Computed values

r²SCAN gives YbHOSe in P21/m, No. 11 (remark: 4f levels left out) a shear modulus (Hill average) of 32.43 GPa, a Young's modulus (Hill average) of 84.94 GPa, a Poisson's ratio (Hill average) of 0.310, a longitudinal speed of sound in a polycrystal of 4.076 km/s and a transverse speed of sound in a polycrystal of 2.141 km/s. PET-OMAD-S (machine-learned potential) gives K2CdSnCl6 in R3, No. 146 a shear modulus (Hill average) of 7.69 GPa, a Young's modulus (Hill average) of 21.07 GPa, an elastic constant C11 of 41.99 GPa, an elastic constant C12 of 26.95 GPa, an elastic constant C13 of 22.19 GPa and an elastic constant C33 of 27.75 GPa.